First-principles data

[DFT (PBE)] NiAs-type TiTe: unit-cell edge length a = 3.697 Å, c-axis lattice parameter = 7.258 Å, crystal density = 6.784 g/cm³, mean nearest-neighbour (NN) spacing = 2.801 Å [measured: a = 3.842, c = 6.403 Å (hexagonal)]
[DFT (PBEsol)] NaMgPt4 (P-6): average volume per atom = 15 Å³/atom
[DFT (PBE)] HoCoB4 (Pbam): formation energy = -0.6 eV per atom
[DFT (PBEsol)] Ni2MnGa (#139), under uniaxial strain of -3% in the [100] direction: mean density of states in a window of roughly ±0.2 eV centred on EF = 0.408 states/eV per atom, mean Fermi speed = 4.439 10⁵ m/s, spin polarization P close to the Fermi level = 16.92 %, maximum local spin moment = 3.098 μ_B, E(ε) − E(0) = 4.028 meV per atom, longitudinal stress in uniaxial tension (+) or compression (−) = -3.613 GPa [measured: unstrained Ni2MnGa (L2_1, Fm-3m): ordered moment = 2.74 μB (for Mn, extrapolated to 0 K, polarised neutron scattering)]
[PET-MAD-S 1.6+D3(BJ) (machine-learned potential)] In3GaTeSe3 (P3m1), -1% uniaxial strain along [0001]: average volume per atom = 29 Å³/atom
[rev-vdW-DF2] orthorhombic PdS2 (remark: doubtful): mean density of states in a window of roughly ±0.4 eV centred on EF = 0.164 states/eV per atom
[DFT (PBEsol)] InBiSTe2, 2D sheet (remark: doubtful): electron affinity χ = 4.9 eV
[DFT-LDA] ordered CdBeS1.5Se0.5 (#25): crystal density = 4.517 g/cm³, mean nearest-neighbour (NN) spacing = 2.275 Å, unit-cell edge length a = 3.691 Å, b-axis length = 3.729 Å, c-axis lattice parameter = 11.16 Å, avg. NN distance at the Be site (4 neighbors) = 2.169 Å
[rev-vdW-DF2] TiPtSi4 (#22), under 20 GPa pressure: mean density of states in a window of roughly ±0.2 eV centred on EF = 0.529 states/eV per atom
[DFT (PBEsol)] MgHfO3 (#161): average volume per atom = 11 Å³/atom
[DFT (PBE)] Ag5Pb2O6 (#162), biaxial ε∥ = -0.5%, (11-20) plane: lattice strain Δd/d0 of the (11-20) planes = 0.633 %
[PBE+D3(BJ)] VSnS2Se2 (#164): crystal density = 5.175 g/cm³, mean nearest-neighbour (NN) spacing = 2.549 Å, unit-cell edge length a = 3.573 Å, c-axis lattice parameter = 11.37 Å, avg. NN distance at the Sn site (6 neighbors) = 2.668 Å
[rev-vdW-DF2] SnMo3SeTe7 (P3m1): formation energy = -0.2 eV per atom
[DFT (PBE)] YScGaN3 (#44) (remark: doubtful: it includes the strain energy of another functional's geometry): formation energy = -1.1 eV per atom
[DFT-LDA] WMo2Si6 (C222), +2% uniaxial strain along [100], other dimensions held: calculated band-gap energy = 0.0 eV
[DFT (PBEsol)] CuCo2Ni (P3m1), on the lattice of IrCo2Ni: net spin moment = 1.0 μB per atom
[rev-vdW-DF2] Ge3C5 (Cm), at 3 GPa: longest C–X distance (X = first-shell neighbor) = 1.759 Å, ΔV/V0 = -5.083 %
[GLLB-SC] ScPbPBr2 (#187): calculated minimum vertical band gap = 2.756 eV
[optB88-vdW] sederholmite (NiSe): calculated band-gap energy = 0.0 eV
[DFT (PBEsol)] CoCd3O4 (#6): formation energy = -0.9 eV per atom
[PBE+D3(BJ)] ordered Cd0.5Mg0.5BrI (#25): unit-cell edge length a = 4.222 Å, b-axis length = 4.228 Å, c-axis lattice parameter = 12.02 Å, crystal density = 4.260 g/cm³, mean nearest-neighbour (NN) spacing = 2.647 Å, shortest bond length from Cd to its first coordination sphere = 2.641 Å
[DFT (PBEsol)] ordered GeSe0.5S0.5 (#123): elastic constant C44 = 32.99 GPa, Poisson's ratio (Voigt–Reuss–Hill average) = 0.204, aggregate compressional wave velocity VP = 5.123 km s⁻¹, transverse elastic wave velocity in the polycrystal = 3.125 km s⁻¹, Debye temperature from elastic constants = 376.6 K
[DFT (PBE)] Sr2CuO2I2, 2D sheet: work function Φ = 5.9 eV
[PBE+rVV10L] ordered Sn0.1Si0.4Ge0.5 (#8), under uniaxial strain of +1.6% in the [001] direction (remark: doubtful: the gap is so narrow that the bands may be inverted): hole effective mass (harmonic mean over directions) = 0.108 m_0
[DFT (PBE)] PbGe7 (#156), under uniaxial strain of +2% in the [0001] direction: average lateral strain = -0.345 %
[MACE-MPA-0 (machine-learned potential)] Sc2BiNiO6 (R3): B0 = 153 GPa
[WC] HfNb3N4 (#221): mean density of states in a window of roughly ±0.2 eV centred on EF = 0.462 states/eV per atom
[DFT (PBE)] cubic ZnS, +3% biaxial (001) strain at constant perpendicular cell length: E(ε) − E(0) = 16.57 meV per atom, average of the two in-plane principal stresses (tension taken as positive) = 4.075 GPa
[DFT (PBE)] V2RhPd2Ga (#164): net spin moment = 0.0 μB per atom
[PET-OMat-S (machine-learned potential)] PbAl2S4 (#66): average volume per atom = 24 Å³/atom
[GW (G0W0 from PBE)] Zr3SiO8 (P2/m): calculated minimum vertical band gap = 4.340 eV
[MACE-MPA-0 (machine-learned potential)] ZrMn4Al8 (#139): formation energy = -0.4 eV per atom